Computed values

compound & space group & case & theory & remark & result \\
\hline
hydroxylated α-Al2O3(0001), with 5.1 terminal OH and 5.1 bridging OH per nm² & - & surface O atom (bonded to H, and to Si of the adsorbate; accepting an H bond from O, donating an H bond to O; 0.3 Å above the adsorbate-free surface's top heavy atom) beside reacted SiH2Cl2 (split into ClH3OSi (with OH from the slab, with no bond to the surface) and Cl (on Al)), coverage 0.73 per nm² & HSE06 ΔSCF on r²SCAN+rVV10 geometries & its lab check passed, but had no case like this; other products may be lower & core-level O 1s binding energy (from the vacuum level of the adsorbate-free surface, calibrated to one measured line) 537.57 eV; core-level O 1s binding-energy shift (relative to the substrate's own line) 1.08 eV \\
IrSi & Pnma & manganese diffusion via vacancies, on Ir's site, paired with a vacancy of Ir, axes b < a < c & r2SCAN & - & Bader charge of Mn (at the transition state) 0.84 e; magnetic moment of Mn (at the transition state) 3.50 μB; relaxation volume (at the transition state) 3.7 Å³; shortest Mn-Si distance (at the transition state) 2.44 Å; shortest Mn-Ir distance (at the transition state) 2.73 Å \\
Al(CH$_3$)$_2$Cl on N(CH$_3$)$_2$-covered, Al-terminated Al$_3$Ti(110) (N(CH$_3$)$_2$ coverage 3.6 nm⁻²) & - & 1.4 nm² cell & rev-vdW-DF2 & this method missed its lab check on clean surfaces; an adsorbed state may be short-lived; an adsorbate has partly split; it binds differently on the clean surface & change in adsorption energy from the clean surface (positive if weaker) 0.50 eV \\
Ag at the Σ7 (321)[-111] symmetric tilt grain boundary in bcc Mo & - & substituting for Mo, 1.08 solute atoms per nm² & r2SCAN & - & shortest Ag-Mo distance 2.77 Å; Bader charge of the Ag solute -0.47 e; expansion normal to the boundary, relative to the clean one 0.02 Å \\
monoclinic ZrO$_2$ & - & point defect Bi$_{Zr}$, charge 0, spin 1/2, about C1 symmetry, nucleus: Zr with 7 O at 2.05 to 2.28 Å, 3.95 Å from the atom with the most spin & PBEsol on HSE06 geometries & this charge is never the stable one; the isotropic part lacks core polarization & axial ⁹¹Zr hyperfine coupling b (A∥ = a + 2b) -1.25 MHz \\
amorphous InGaZnO_x (In/Ga/Zn molar ratio 1/3/6) & - & Ga atom (neighbours O at 1.80, 1.80 and 1.81 Å; H at 1.67 Å; nearest metal Ga at 3.05 Å; 1.67 Å from the defect) at an O vacancy holding two H (charge 0; as two H on metals; the missing O was bonded to 2 Ga and 1 Zn; nearest metals Ga at 1.8 Å, Ga at 1.9 Å, Zn at 2.5 Å, Ga at 2.6 Å and Zn at 3.2 Å) & HSE06 on r²SCAN geometries & such values missed their lab check; a learned potential made the glass & quadrupole coupling C_Q of ⁷¹Ga 16.8 MHz; field-gradient asymmetry η 0.46 \\
cubic Y2O3 & Ia-3 & Ge on Y's site next to N on O's site, charge +1, C1 symmetry, local vibrational mode: the 2nd highest of 4, mainly a stretch of Ge-N & PBEsol at r²SCAN's lattice & its lab check passed, but had no case like this & harmonic wavenumber 622 cm-1 \\
NH$_2$NH on chd-precovered Ru(10$\bar{1}$5) (1.2 chd/nm²) & - & 1.69 nm² cell, chd: 1,3-cyclohexadiene & r²SCAN+rVV10//rev-vdW-DF2 & the same calculation in rev-vdW-DF2 missed its lab check on clean surfaces; the clean surface was searched harder than the layer; the clean surface's cell may differ in width & change in adsorption energy from the clean surface (positive if weaker) 0.17 eV \\